Computed values

r2SCAN+D3(BJ)-ATM predicts that the (100) face of sodium cadmium titanium oxide Na2CdTiO4 [I-4, #82] (d_slab = 5.1 Å) has an ionization potential of 5.3 eV. r2SCAN gives a Cl atom occupying a S lattice site (Cl_S) in a sheet of ordered MoS0.5SeTe0.5 (1 of 6 replaced) (remark: doubtful) a substitution energy of 1.2 eV. vdW-DF-cx predicts that ordered PtTe0.875Se0.125 [R3m, #160] (remark: doubtful: it includes the strain energy of another functional's geometry) has a formation energy per atom of -0.2 eV/atom. HSEsol predicts that MgYPd intermetallic [P-62m, #189] has an electronic density of states near the Fermi level (within about 0.4 eV) of 0.625 states/eV per atom. PBEsol predicts that the (100) face of barium iodide BaI4 [P-1, #2] (d_slab = 11.5 Å) has an electron affinity of 4.3 eV. HSE12 gives the (110) surface of BeCd2O3 [Cmc21] (5.0 Å film) a theoretical minimum vertical band gap of 3.188 eV. MS-PBEl predicts that an ultrathin sheet of ordered MoSe0.5Te1.5 [P2/m, #10] (4 layers thick) has an ionization potential of 4.9 eV. PBEsol predicts that a neutral Si-on-Ni antisite defect (Si_Ni) in samarium nickel silicide SmNi2Si2 [I4/mmm, #139] (relative to the pure elements, supercell of 25 atoms) has an E_form of 0.4 eV. HSE06 predicts that the (11-20) face of ordered Sn0.25Ge0.75S0.5Se0.5 [R3m, #160] (d_slab = 7.8 Å) has an ionization potential of 5.1 eV. r2SCAN gives a neutral missing Sn atom (v_Sn) in In5Sn intermetallic [R32, #155] (in the tin-rich limit, using a cell of 24 atoms) an E_form of 0.1 eV. HSE06 predicts that Li substituting for Ge (site 2 of 2) in Ge2ZrTiO6 [R3m] (1 in 6) has a substitution energy of -0.6 eV. optB88-vdW gives a Pd atom occupying a Cu lattice site (Pd_Cu) (next to 4 Al and 8 Cu) in Cu5Al4 intermetallic [I4/mmm, #139] (1 of 15 replaced) (remark: doubtful: it includes the strain energy of another functional's geometry) a substitution energy of -1.3 eV. r2SCAN gives the (11-20) face of LaAu4AgGa2 intermetallic [R-3m, #166] (d_slab = 11.1 Å) a mean NN distance of 2.713 Å, a distance between the top and bottom atomic planes of the slab of 8.963 Å and a shortest interatomic distance of 2.583 Å. PET-OMat-S+D3(BJ) (machine-learned potential) predicts that a Ru atom occupying a Si lattice site (Ru_Si) in CdI2-type SiS2 [P-3m1, #164] (1 of 9 replaced) has a substitution energy of 1.3 eV. HSE03 predicts that TaNb2AlB8 [P6/mmm] has an electronic density of states near the Fermi level (within about 0.4 eV) of 0.223 states/eV per atom. r2SCAN predicts that the (100) face of ordered AlP0.4Sb0.6 [Imm2, #44] (d_slab = 6.2 Å) has a theoretical minimum vertical band gap of 0.704 eV. r2SCAN gives Cu3Al3SiSe8 [P-4, #81] a formation energy per atom of -0.7 eV/atom. PBEsol gives YGe2NbO6 [Amm2, #38] a lowest zone-center optical phonon frequency (negative if imaginary) of 71.53 1/cm. r2SCAN+rVV10 predicts that a Cr atom occupying a Cd lattice site (Cr_Cd) in rock-salt CdSe (1 of 27 replaced) (remark: doubtful: the moment doesn't fit the electron count, so bands are partly filled on this k-mesh) has a total spin moment per cell of 3.231 Bohr magnetons and a maximum spin magnetic moment on a single atom of 3.162 Bohr magnetons. HSE06 gives an ultrathin sheet of CrSeBr [P3m1, #156] (1-layer slab) (remark: doubtful) an electron affinity of 3.9 eV. mBEEF predicts that a (0001) film of Mn3Fe (about 12 Å thick ({0001} on the underlying hexagonal axes), with Sn for the outermost Fe) has an electronic density of states near the Fermi level (within about 0.2 eV) of 1.081 states/eV per atom. LDA predicts that CoNi4Ag3 [Cmmm] (remark: doubtful: the cell and its end members may not have kept one structure) has an E_mix (ref. Ni5Ag3 and Co5Ag3, both Cmmm) of -8.515 meV atom⁻¹. r2SCAN+SOC predicts that a neutral missing Sn atom (v_Sn) in scandium tin oxide ScSnO2 [R-3m, #166] (28 atoms/cell) has an electronic density of states near the Fermi level (within about 0.4 eV) of 0.095 states/eV per atom. HSE06+D3(BJ) gives a W atom occupying a Mo lattice site (W_Mo) in vanadium molybdenum selenide V2MoSe6 [P-1, #2] (1 of 4 replaced) an electronic density of states near the Fermi level (within about 0.4 eV) of 0.211 states/eV per atom. PBEsol gives the (010) face of yttrium lutetium scandium oxide Y2LuScO6 [P2_1/c, #14] (d_slab = 10.9 Å) a theoretical E_gap of 3.3 eV. r2SCAN gives the (110) face of MgHf2Zr intermetallic [P4mm, #99] (d_slab = 4.4 Å) a work function φ of 3.7 eV. BEEF-vdW predicts that the titanium platinum oxide Ti3PtO [I4/mcm, #140] (remark: doubtful: it includes the strain energy of another functional's geometry) has a formation energy per atom of -1.5 eV/atom. PBEsol+SOC gives the sodium dysprosium selenide NaDySe2 [R-3m, #166] a net magnetization of 1.2 μB per atom. PBEsol gives a neutral missing Cr atom (v_Cr) (site 2 of 2) in magnesium iron chromium oxide MgFeCr4O8 [Imm2, #44] (28 atoms/cell) an electronic density of states near the Fermi level (within about 0.4 eV) of 0.401 states/eV per atom, a spin polarisation in the vicinity of the Fermi level of 1.40 % and a maximum spin magnetic moment on a single atom of 3.457 Bohr magnetons. PBEsol gives the calcium magnesium sulfide Ca2MgS3 [P-3m1, #164] (remark: without LO-TO splitting) a highest-frequency Γ mode without LO–TO splitting of 342 1/cm. MACE-MPA-0 (machine-learned potential) predicts that a Bi atom occupying a Nb lattice site (Bi_Nb) in a sheet of niobium sulfide NbS2 (1 of 12 replaced) (remark: doubtful) has a substitution energy of 3.4 eV. r2SCAN predicts that a Zn atom occupying an In lattice site (Zn_In) in MgRh3In2 intermetallic [P-3m1, #164] (1 of 12 replaced) has an electronic density of states near the Fermi level (within about 0.4 eV) of 0.297 states/eV per atom.